DFT results

Task: estimate the HSE06 result for the (100) facet of Cs2PbF2Cl2 (I4/mmm, tetragonal) (7.3 Å film).
Answer: calculated band gap 4.66 eV

Task: estimate the HSE06 result for Zr substituting for Sc in a sheet of ScInS3 (1 in 4) (remark: doubtful).
Answer: work function 4.45 eV

Q: What does r²SCAN give for a neutral K monovacancy (site 2 of 2) in ordered K0.8Na0.2At (R-3m, rhombohedral) (30-atom cell)?
A: The net spin moment of the cell is 0.911 μB and the largest spin moment on one atom is 0.096 μB.

Q: What does r²SCAN give for the (001) facet of pyrite-type lead dioxide (Pa-3, cubic) (8.1 Å film)?
A: The mean distance to the nearest neighbour is 2.085 Å, the distance between the film's outermost nuclei is 7.245 Å and the shortest distance between two atoms is 2.036 Å.

Task: estimate the PBEsol+D3(BJ) result for a neutral Ga antisite on the P site (site 4 of 4) in GaAl6P4As3 (R3m, rhombohedral) (42-atom cell, from the pure elements) (remark: doubtful: it includes the strain energy of another functional's geometry).
Answer: formation energy 3.48 eV

Q: What does optB88-vdW give for SrMg2Al2N4 (Cm, monoclinic)?
A: The calculated band gap is 2.68 eV.

Task: estimate the r2SCAN+rVV10 result for a substitutional W impurity at the Mo site (next to 6 Se) in a sheet of NbMo2Se4Te2 (1 in 6) (remark: doubtful: the cells may differ in a second way, such as a distortion that only some of them made, so their differences needn't come from the stated change).
Answer: work function 5.38 eV

Q: What does PBEsol give for Mn substituting for Co in Ti3IrCo2 (P4/mmm) (1 in 8)?
A: The density of states within about 0.4 eV of the Fermi level is 1.009 states/eV per atom, the spin polarisation near the Fermi level is 9.67 % and the largest spin moment on one atom is 0.972 μB.

Q: What does r2SCAN+D3(BJ)-ATM give for BaAgBiS3 (P21/m, monoclinic)?
A: The volume is 26.0 Å³ per atom.

Q: What does r²SCAN give for the (010) surface of Ba2CN2Br2 (C2/m) (4.6 Å film)?
A: The calculated smallest direct gap is 3.671 eV.

Q: What does HSE06 give for the (001) surface of K2IrBr6 (C2/m) (11.9 Å film) (remark: doubtful)?
A: The electron affinity is 5.66 eV.

Q: What does PBEsol give for the (10-10) facet of UCoAl (P-62m, hexagonal) (22.3 Å film)?
A: The work function is 3.21 eV.

Task: estimate the LDA result for a neutral F vacancy in Ag2IrF6 (P-31m) (27-atom cell, from the pure elements) (remark: doubtful: it includes the strain energy of another functional's geometry).
Answer: formation energy 4.63 eV

Task: estimate the r²SCAN result for a neutral Ge vacancy in Mg2FeRh4Ge (P4/mmm) (32-atom cell).
Answer: density of states within about 0.4 eV of the Fermi level 0.394 states/eV per atom, spin polarisation near the Fermi level 0.42 %, net spin moment of the cell 18.26 μB and largest spin moment on one atom 3.526 μB

Q: What does r2SCAN+rVV10 give for a substitutional Ag impurity at the Cu site in CoCuF6 (C2/m, monoclinic) (1 in 4) (remark: doubtful)?
A: The calculated widest gap near the Fermi level is 0.493 eV and the calculated gap between filled and empty levels is 0.493 eV.

Q: What does PBEsol give for a (110) film of In2Te (about 12 Å thick, with Tl for the outermost In)?
A: The mean distance to the nearest neighbour is 2.954 Å, the height between the outermost atoms is 11.12 Å and the distance from a replaced site to the nearest atom of the rest of the film is 3.124 Å.

Q: What does r2SCAN+rVV10 give for a substitutional S impurity at the O site (site 4 of 4) in BaRuO4 (P21/c, monoclinic) (1 in 16)?
A: The substitution energy is 1.57 eV.

Task: estimate the r2SCAN+SOC result for Ta2NbGaN (Cmc21, orthorhombic) (remark: doubtful: it includes the strain energy of another functional's geometry).
Answer: formation energy -0.76 eV per atom

Task: estimate the r2SCAN+rVV10+SOC result for Ni2Cu4Al9 (P-3m1, trigonal).
Answer: density of states within about 0.4 eV of the Fermi level 0.212 states/eV per atom

Task: estimate the PBEsol result for PuIr2Si2 (P4/nmm) (remark: not the ground state).
Answer: lattice constant a 4.089 Å, lattice constant c 9.840 Å, density 13.82 g/cm³, mean distance to the nearest neighbour 2.532 Å and shortest distance between two atoms 2.368 Å

Q: What does MS0 give for the (110) facet of Ta3Cr (P4/mmm, tetragonal) (4.5 Å film) (remark: doubtful: it includes the strain energy of another functional's geometry)?
A: The surface energy is 2.70 J/m².

Task: estimate the HSE06 result for Cu2GeSTeSe (P1, triclinic).
Answer: density of states within about 0.4 eV of the Fermi level 0.157 states/eV per atom

Task: estimate the WC result for a substitutional H impurity at the O site (5-fold site) in orthorhombic calcium metagermanate perovskite (4.17% H).
Answer: calculated widest gap near the Fermi level 2.234 eV and calculated gap between filled and empty levels 0.000 eV

Task: estimate the rev-vdW-DF2 result for the (101) facet of ScTa4Fe5 (P4/mmm, tetragonal) (8.9 Å film).
Answer: density of states within about 0.2 eV of the Fermi level 0.958 states/eV per atom, spin polarisation near the Fermi level 17.62 % and largest spin moment on one atom 1.863 μB

Task: estimate the HSE12 result for the (110) facet of CoNi5 (P4/mmm, tetragonal) (5.2 Å film).
Answer: calculated band gap 0.00 eV

Q: What does r²SCAN give for a neutral Nb monovacancy in aluminum niobate (AlNbO4) (F-43m, cubic) (24-atom cell)?
A: The net spin moment of the cell is 5 μB and the largest spin moment on one atom is 1.040 μB.

Task: estimate the r²SCAN result for Pb substituting for In in Pt3In (C2/m) (1 in 8).
Answer: lattice constant a 5.796 Å, lattice constant b 5.797 Å, lattice constant c 8.317 Å, mean distance from the doped site to its 12 nearest neighbours 2.883 Å and change in volume per atom 0.726 %

Task: estimate the EV93 result for La4N2O3 (C2/m, monoclinic) (remark: doubtful).
Answer: hole mass (harmonic mean over directions) 1.406 m_e

Q: What does HSE06 give for the (110) surface of MgIrCoAl (F-43m) (12.6 Å film) (remark: doubtful)?
A: The work function is 4.18 eV.

Q: What does PBEsol give for a substitutional Cl impurity at the O site in niobium monoxide (NbO) (Pm-3m, cubic) (1 in 12)?
A: The density of states within about 0.4 eV of the Fermi level is 0.460 states/eV per atom.

Q: What does r2SCAN+D3(BJ)-ATM give for a neutral S monovacancy (site 3 of 3) in HfPt3S3Se5 (Cm, monoclinic) (24-atom cell)?
A: The calculated widest gap near the Fermi level is 0.307 eV and the calculated gap between filled and empty levels is 0.000 eV.

Task: estimate the r²SCAN result for the (110) surface of Ir5Rh (Amm2) (5.8 Å film) (remark: doubtful: it includes the strain energy of another functional's geometry).
Answer: surface energy 2.64 J/m²